Computed values

r2SCAN predicts that Zn6Ta2Sc in P6/mmm (remark: doubtful) has an e-ph resistivity at 300 K (I ∥ ab) of 70.16 μΩ·cm, a ρc (phonon-limited, 300 K) of 46.48 μΩ·cm, an electron-phonon coupling strength λ of 0.634 and an electronic mean free path at T = 300 K of 3.084 nm. rVV10 gives H2InCl5 in P1 a me* of 0.70 mₑ. HSE06 predicts that Cu4AuHf in F-43m (+1% isotropic strain within the (001) plane) has a DOS within ~0.2 eV of EF of 0.388 states/eV per atom, a strain energy Es of 2.160 meV atom⁻¹ and a ⟨σ∥⟩ (tension positive) of 2.474 GPa. PET-OMAD-S (machine-learned potential) gives Mg2Rb2PAs in P4mm an enthalpy of formation of -0.65 eV atom⁻¹. SevenNet-l3i5 (machine-learned potential) predicts that Pb3Ge4S3Se4 in R3m has an atomic volume of 24.9 Å^3/atom. HSE06 predicts that AuRb2Br in R-3m has an atomic volume of 44.0 Å^3/atom. HSE12 gives InPdO2 in R-3m a DOS within ~0.2 eV of EF of 0.086 states/eV per atom. r2SCAN gives CrTi2 in Cmcm (+2.4% uniaxial strain parallel to [010]) a DOS within ~0.2 eV of EF of 1.409 states/eV per atom, a strain energy Es of 3.676 meV atom⁻¹ and a uniaxial tensile stress (negative in compression) of 2.924 GPa. r2SCAN gives chalcopyrite zinc silicon arsenide (1.5 GPa) a volumetric strain of -1.847 %. LDA predicts that CdMgTe2 in Pmn2_1 has a calculated energy gap of 1.24 eV. MACE-MPA-0 (machine-learned potential) predicts that Pt2CoAl in P4/mmm has a GH of 92.38 GPa, a Young's modulus (Voigt–Reuss–Hill average) of 243.5 GPa, an elastic stiffness c11 of 304.1 GPa, an elastic stiffness c12 of 174.8 GPa, an elastic stiffness c13 of 184.0 GPa and an elastic stiffness c33 of 310.8 GPa. PBEsol gives ZnRbP in P-6m2 a Debye temperature from elastic wave velocities of 291.6 K. r2SCAN predicts that GdCsO2 in P6_3/mmc has a calculated energy gap of 2.92 eV. HSE06+D3(BJ) gives TeAsI in P21/m a calculated energy gap of 1.24 eV. SevenNet-0 (machine-learned potential) gives InTlCl3 in R3 a GH of 3.75 GPa, a Young's modulus (Voigt–Reuss–Hill average) of 10.58 GPa, an elastic stiffness c11 of 28.96 GPa, an elastic stiffness c12 of 22.68 GPa, an elastic stiffness c13 of 16.57 GPa and an elastic stiffness c33 of 18.66 GPa. r2SCAN predicts that SrCa2O3 in P-3m1 has a lowest zone-center optical phonon frequency (negative if imaginary) of 120.0 cm^-1, a direction-averaged optical dielectric constant of 3.537, an isotropically averaged refractive index n(λ → ∞) of 1.881 and a double refraction (ne − no) of 0.001.